Computed values

| crystal | space group | system | theory | remark | result |
|---|---|---|---|---|---|
| low-temperature 4H-strontium manganese trioxide | - | +3% biaxial strain in the (001) plane | SevenNet-l3i5+D3(BJ) (machine-learned potential) | not the ground state | energy relative to the unstrained cell 15.06 meV/atom; mean in-plane stress, positive in tension 6.324 GPa |
| YAgGe | P-62m | -3% uniaxial strain along [11-20], other dimensions held | DFT (PBE) | - | energy relative to the unstrained cell 9.158 meV/atom; uniaxial stress, positive in tension -4.847 GPa |
| Mg₂ZnO₃ | P-3m1 | -0.8% uniaxial strain along [1-100] | rigid-ion Morse (force field) | - | energy relative to the unstrained cell 0.505 meV/atom; uniaxial stress, positive in tension -2.160 GPa |
| Cs₂HgF₄ | I4/mmm | -3% biaxial strain in the (001) plane | PBE+D3(BJ) | - | energy relative to the unstrained cell 9.528 meV/atom; mean in-plane stress, positive in tension -2.360 GPa |
| TiPtSe₂Te₂ | P3m1 | +0.75% biaxial strain in the (0001) plane | PBE+D3(BJ) | - | energy relative to the unstrained cell 1.060 meV/atom; mean in-plane stress, positive in tension 0.952 GPa |
| Mg₄HfSiO₈ | C2/m | -1% uniaxial strain along [010] | DFT (PBE) | - | energy relative to the unstrained cell 0.646 meV/atom; uniaxial stress, positive in tension -1.719 GPa |
| ordered Ga₁.₅Al₀.₅O₃ | R3 | +1.2% uniaxial strain along [1-100] | DFT (PBEsol) | - | energy relative to the unstrained cell 1.180 meV/atom; uniaxial stress, positive in tension 3.534 GPa |
| FeNiB₂ | Amm2 | -0.5% biaxial strain in the (001) plane | PET-OMat-S (machine-learned potential) | - | energy relative to the unstrained cell 0.487 meV/atom; mean in-plane stress, positive in tension -2.023 GPa |
| β-carborundum | - | -0.5% uniaxial strain along [001] | non-SCC DFTB (tight binding) | - | energy relative to the unstrained cell 0.291 meV/atom; uniaxial stress, positive in tension -1.769 GPa |
| PbSnO₂ | R3m | +3% biaxial strain in the (0001) plane, other dimensions held | DFT (PBE) | - | energy relative to the unstrained cell 13.20 meV/atom; mean in-plane stress, positive in tension 3.574 GPa |
| rhombohedral Ba₂BiTaO₆ | - | -2% biaxial strain in the (0001) plane | PET-MAD-S 1.6 (machine-learned potential) | - | energy relative to the unstrained cell 8.993 meV/atom; mean in-plane stress, positive in tension -4.524 GPa |
| In₂GaAsSb₂ | Imm2 | +3.6% biaxial strain in the (010) plane, other dimensions held | PET-OMat-S (machine-learned potential) | - | energy relative to the unstrained cell 23.51 meV/atom; mean in-plane stress, positive in tension 3.021 GPa |
| WTi3O8 | P2/m | +1.5% shear strain between [010] and [001] | vdW-DF-cx | - | energy relative to the unstrained cell 0.820 meV/atom; shear stress 1.644 GPa |
| CdZnSi2O6 | R3 | +3% uniaxial strain along [1-100], other dimensions held | DFT (PBEsol) | - | energy relative to the unstrained cell 9.200 meV/atom; uniaxial stress, positive in tension 10.26 GPa |
| niobium(IV) oxide (NbO₂) | - | freestanding sheet, +1.6% uniaxial strain along a shortest lattice vector, other dimensions held | PET-OMAD-S (machine-learned potential) | - | energy relative to the unstrained cell 3.262 meV/atom; uniaxial stress, positive in tension 2.630 N/m |
| ordered InP₀.₆As₀.₄ | Cm | +1.2% uniaxial strain along [010] | GFN1-xTB (tight binding) | - | energy relative to the unstrained cell 0.713 meV/atom; uniaxial stress, positive in tension 0.703 GPa |
| cubic thorium(IV) oxide | - | +1.8% shear strain between [001] and [110] | vdW-DF-cx | - | energy relative to the unstrained cell 1.139 meV/atom; shear stress 1.408 GPa |
| CoNiSi₄ | R-3m | +4.5% uniaxial strain along [0001], other dimensions held | GFN1-xTB (tight binding) | - | energy relative to the unstrained cell 13.58 meV/atom; uniaxial stress, positive in tension 5.850 GPa |
| BN | - | sheet, +1.2% uniaxial strain along a shortest lattice vector | Tersoff (force field) | - | energy relative to the unstrained cell 3.013 meV/atom; uniaxial stress, positive in tension 2.974 N/m |
| tetragonal hafnium(IV) oxide | - | +1.6% biaxial strain in the (001) plane, other dimensions held | SevenNet-l3i5 (machine-learned potential) | - | energy relative to the unstrained cell 10.33 meV/atom; mean in-plane stress, positive in tension 8.961 GPa |
| ordered Si₀.₅Ge₀.₅ | R-3m | +3% uniaxial strain along [11-20] | DFT (PBEsol) | - | energy relative to the unstrained cell 8.073 meV/atom; uniaxial stress, positive in tension 3.950 GPa |
| wurtzite gallium mononitride | - | +1% uniaxial strain along [11-20] | PET-OMat-S+D3(BJ) (machine-learned potential) | - | energy relative to the unstrained cell 1.079 meV/atom; uniaxial stress, positive in tension 2.952 GPa |
| Si5GeN8 | Pm | +3% biaxial strain in the (001) plane | PET-OMat-S (machine-learned potential) | - | energy relative to the unstrained cell 25.02 meV/atom; mean in-plane stress, positive in tension 11.75 GPa |
| LiBi₈InTe₁₄ | P2/m | -4.5% uniaxial strain along [010], other dimensions held | GFN1-xTB (tight binding) | - | energy relative to the unstrained cell 18.20 meV/atom; uniaxial stress, positive in tension -4.577 GPa |
| Hf₆CN₃ | Pm | +1.5% biaxial strain in the (100) plane | PET-OMAD-S (machine-learned potential) | - | energy relative to the unstrained cell 8.023 meV/atom; mean in-plane stress, positive in tension 6.009 GPa |
| HfZrTi₂N₄ | Cm | +1.5% uniaxial strain along [010] | PET-MAD-S 1.6 (machine-learned potential) | - | energy relative to the unstrained cell 2.220 meV/atom; uniaxial stress, positive in tension 4.489 GPa |
| C15 ZrMo2 | Fd-3m | +0.8% biaxial strain in the (001) plane | EAM (force field) | - | energy relative to the unstrained cell 2.541 meV/atom; mean in-plane stress, positive in tension 2.799 GPa |
| CoNi₄Si₁₀ | R-3m | -2.4% biaxial strain in the (0001) plane | PET-OMat-S (machine-learned potential) | - | energy relative to the unstrained cell 10.69 meV/atom; mean in-plane stress, positive in tension -5.623 GPa |
| ordered HfS₁.₅Se₀.₅ | P3m1 | +3.38% shear strain between [0001] and [11-20] | MACE-MPA-0+D3(BJ) (machine-learned potential) | - | energy relative to the unstrained cell 0.557 meV/atom; shear stress 0.244 GPa |
| Sr2Hf2SiCl5 | Immm | +0.5% biaxial strain in the (010) plane | MACE-MPA-0 (machine-learned potential) | - | energy relative to the unstrained cell 0.297 meV/atom; mean in-plane stress, positive in tension 0.387 GPa |
| Ge2TeSe | R3m | -2% biaxial strain in the (0001) plane | DFT (PBE) | - | energy relative to the unstrained cell 6.183 meV/atom; mean in-plane stress, positive in tension -1.921 GPa |
| NbTi₃C₄ | R-3m | -1% biaxial strain in the (0001) plane | GFN1-xTB (tight binding) | - | energy relative to the unstrained cell 2.685 meV/atom; mean in-plane stress, positive in tension -4.961 GPa |